Calculated properties

- VMnAs [F-43m]: DFT-r2SCAN maximum local magnetic moment 2.81 Bohr magnetons, net magnetization 0.24 T, absolute value of the spin polarization at E_F 79 %
- FeOF [P31m]: r²SCAN+U maximum local magnetic moment 3.89 Bohr magnetons, net magnetization 0.60 T, min(E_non-FM) − E_FM -232.5 meV per magnetic atom; vs measured: FeOF (tetragonal, P42/mnm): ordered moment 4.8 μB (for Fe, neutron diffraction)
- LiFeScSe3 [P6_322]: r²SCAN+rVV10 maximum local magnetic moment 3.42 Bohr magnetons, net magnetization 0.00 T, min(E_non-FM) − E_FM -116 meV per magnetic atom
- La2V2O3Se2 [I4/mmm]: DFT-r2SCAN maximum local magnetic moment 1.94 Bohr magnetons, net magnetization 0.00 T, min(E_non-FM) − E_FM -369 meV per magnetic atom
- VMnSb4 [I422]: DFT-r2SCAN maximum local magnetic moment 3.71 Bohr magnetons, net magnetization 0.18 T, absolute value of the spin polarization at E_F 29 %
- Cs2NiPdF6 [Fm-3m]: r²SCAN+U maximum local magnetic moment 1.71 Bohr magnetons, net magnetization 0.00 T
- Li3Ni5Ge2 [R-3m]: DFT-r2SCAN maximum local magnetic moment 0.37 Bohr magnetons, net magnetization 0.16 T, absolute value of the spin polarization at E_F 20 %, min(E_non-FM) − E_FM 12 meV per magnetic atom
- Np3Ir2Ga9 [Imm2]: DFT-r2SCAN maximum local magnetic moment 3.63 Bohr magnetons, net magnetization 0.00 T, absolute value of the spin polarization at E_F 0.0 %, min(E_non-FM) − E_FM -18 meV per magnetic atom